Computed values

| Formula | Space group | System | Functional | Result |
|---|---|---|---|---|
| monoclinic Sn3AuNi | P21/c | - | r2SCAN meta-GGA | lattice constant a 7.523 Å; lattice constant b 6.483 Å; lattice constant c 9.771 Å; density 9.793 g/cm³; mean distance to the nearest neighbour 2.656 Å; β of the conventional cell 119.5 ° |
| monoclinic AlIn7P7As | Pm | - | r2SCAN meta-GGA | lattice constant a 7.195 Å; lattice constant b 4.154 Å; lattice constant c 13.79 Å |
| monoclinic Hg5Mg2Te7 | Cm | - | r2SCAN meta-GGA | lattice constant a 8.022 Å; lattice constant b 4.630 Å; lattice constant c 26.53 Å |
| rhombohedral Zn3Pd2 | R-3m | Hg-for-Zn substitution (Hg_Zn) (next to 6 Pd and 8 Zn), 1 out of 21 | r2SCAN meta-GGA | lattice constant a 4.225 Å; lattice constant c 13.87 Å; mean distance from the doped site to its 14 nearest neighbours 2.886 Å; change in volume per atom 1.765 % |